First-principles data

Task: estimate the HSE06 result for a vanadium substitutional on molybdenum in CaMoO₄ in I4₁/amd (site fraction 1/6).
Answer: energy of substitution 1.15 eV

Task: estimate the PBEsol result for a substitutional cadmium impurity (Cd_Si) in Si (site fraction 1/54) (remark: doubtful).
Answer: energy of substitution 2.08 eV

Q: What does PBEsol give for an indium substitutional on lead (In_Pb) in alpha-O₂Pb in Pbcn (site fraction 1/8)?
A: The energy of substitution is -0.04 eV.

Task: estimate the PBEsol result for a zinc substitutional on silver (Zn_Ag) (next to 12 Ag) in Ag₄Pt in R-3m (site fraction 1/28).
Answer: energy of substitution -0.14 eV

Task: estimate the AM05 result for a cesium substitutional on rubidium (Cs_Rb) in GaHPRb in P3m1 (site fraction 1/9) (remark: doubtful: it includes the strain energy of another functional's geometry).
Answer: energy of substitution 0.08 eV

Q: What does PBEsol give for a molybdenum substitutional on zirconium (Mo_Zr) (next to 3 N) in CNZr₃ in R3m (site fraction 1/21)?
A: The energy of substitution is 1.75 eV.

Task: estimate the SevenNet-l3i5 (machine-learned potential) result for Pd substituting for Ag (next to 10 Ag and 2 As) in Ag8As in I4/mmm (1 in 24).
Answer: energy of substitution -0.48 eV

Q: What does optB86b-vdW give for a nickel substitutional on silicon (Ni_Si) in CaRhSi in P4/nmm (site fraction 1/8) (remark: doubtful: it includes the strain energy of another functional's geometry)?
A: The energy of substitution is 1.77 eV.

Task: estimate the HSE06 result for an iron substitutional on gallium (Fe_Ga) in α-AgGaO₂ in R-3m (site fraction 1/13).
Answer: energy of substitution 0.67 eV

Task: estimate the HSE06 result for a tin substitutional on aluminum (Sn_Al) in AlBiS₂ in C2/m (site fraction 1/8) (remark: doubtful).
Answer: energy of substitution 2.41 eV

Q: What does TM give for a gold substitutional on indium (Au_In) in D019 InTi₃ (site fraction 1/6) (remark: doubtful: it includes the strain energy of another functional's geometry)?
A: The energy of substitution is 0.29 eV.

Task: estimate the PET-MAD-S 1.6 (machine-learned potential) result for a platinum substitutional on silver (Pt_Ag) in AgPPd₅ in P4/mmm (site fraction 1/4).
Answer: energy of substitution 0.11 eV

Q: What does PET-OMat-S (machine-learned potential) give for a cadmium substitutional on zinc (Cd_Zn) in Ni₂VZn in P4/mmm (site fraction 1/8)?
A: The energy of substitution is 1.03 eV.

Task: estimate the r²SCAN+rVV10 result for a nitrogen substitutional on oxygen (N_O) (site 4 of 5) in AlO₅ScTi in Cmc2₁ (site fraction 1/30).
Answer: energy of substitution 5.43 eV

Task: estimate the r²SCAN+rVV10 result for a selenium substitutional on bromine (Se_Br) (4-fold site) in Br₃CsPb in Cmcm (site fraction 1/18) (remark: doubtful).
Answer: energy of substitution 2.57 eV

Q: What does HSE06 give for a calcium substitutional on tungsten (Ca_W) in 2H-Te₂W in P6₃/mmc (site fraction 1/8) (remark: doubtful: it includes the strain energy of another functional's geometry)?
A: The energy of substitution is 0.92 eV.

Q: What does PET-OMat-S (machine-learned potential) give for Te substituting for Br (next to 1 Fe) in Cs3FeBr5 in I4/mcm (1 in 20)?
A: The energy of substitution is 1.72 eV.

Task: estimate the MACE-MPA-0 (machine-learned potential) result for Ga substituting for Au (next to 3 In and 6 Lu) in LuAuIn in P31m (1 in 9).
Answer: energy of substitution 0.83 eV

Task: estimate the PET-OMat-S (machine-learned potential) result for a silicon substitutional on aluminum (Si_Al) (12-fold site) in Al₄Co in I4/mmm (site fraction 1/36).
Answer: energy of substitution 0.34 eV

Task: estimate the MACE-MPA-0 (machine-learned potential) result for a strontium substitutional on calcium (Sr_Ca) in CaF₆Ti in C2/m (site fraction 1/4) (remark: doubtful).
Answer: energy of substitution 0.11 eV

Q: What does PBEsol give for a nitrogen substitutional on carbon (N_C) in AuCMnY₂ in P4/mmm (site fraction 1/6)?
A: The energy of substitution is -2.45 eV.

Task: estimate the PET-OMat-S (machine-learned potential) result for Ga substituting for Si (next to 6 Ti and 3 Zr) in ZrTiSi in P31m (1 in 9).
Answer: energy of substitution 1.20 eV

Task: estimate the AM05 result for an indium substitutional on aluminum (In_Al) (site 3 of 6) in ordered AlAs₀.₇₅Sb₀.₂₅ in Cm (site fraction 1/24) (remark: doubtful: it includes the strain energy of another functional's geometry).
Answer: energy of substitution 0.21 eV

Task: estimate the PBEsol result for an antimony substitutional on silicon (Sb_Si) (site 2 of 2) in GePt₄Si₃Ti₄ in I-42m (site fraction 1/6).
Answer: energy of substitution 1.27 eV